DFT results

1. Ba7Sr16MgFe16N32 in Pm: r²SCAN density ρ 4.60 g/cm3, formation energy with respect to competing phases 44 meV/atom, cohesive energy Ec 4.44 eV atom⁻¹
2. Nb2WO8 in Pmmn: r²SCAN mean surface energy of the equilibrium morphology 0.72 J/m², relative area of the most exposed facet family in the Wulff construction 40 %, flatness of the crystal's equilibrium form 1.46, particle elongation (Gibbs–Wulff construction) 1.01, formation energy ΔEf for a 5 nm crystallite -2.580 eV atom⁻¹
3. Co3Rh2Pd4 in C2/m: r²SCAN theoretical bandgap 0.00 eV
4. Be2Ge3As2Te in P-4m2: r²SCAN+rVV10 magnetization M 0.00 μB per atom